Simulation summary

Calculations on InGaN2 [P3m1, no. 156] with PET-OMat-S (machine-learned potential) (remark: without LO-TO splitting) yield a highest zone-center phonon of 622 cm⁻¹. With PBE0@PBE, we obtain for SnSiO4 [Cmmm] (-0.8% uniaxial strain along [100]) a theoretical smallest direct gap of 4.839 eV. Calculations on In7AlP3Sb5 [P3m1, no. 156] ((0001) plane strained biaxially by +0.8%) with PBEsol yield a volume of 30.4 Å³ per atom. With PBE, we obtain for Co4Ge7Si [C2, no. 5] a density of states within about 0.4 eV of the Fermi level of 0.425 states/eV per atom. With PBE, we obtain for Li2LuIn [Fm-3m, no. 225] a density of states within about 0.2 eV of the Fermi level of 0.223 states/eV per atom and a mean Fermi velocity of 3.997 10⁵ m/s. With TPSS, we obtain for CdSnO3 (cadmium metastannate) [C2/m, no. 12] (-1.2% uniaxial strain parallel to [010]) (remark: doubtful) a hole mass (harmonic mean over directions) of 1.282 m_e. Calculations on Hf3NbN4 [Pm-3m] with LAK (remark: doubtful: it includes the strain energy of another functional's geometry) yield a formation energy of -1.58 eV per atom. Calculations on C15 TaV2 (+2% axial strain along [001] at fixed cross-section) with PBEsol yield a lowest optical phonon at the zone centre (negative if imaginary) of 147.7 cm⁻¹.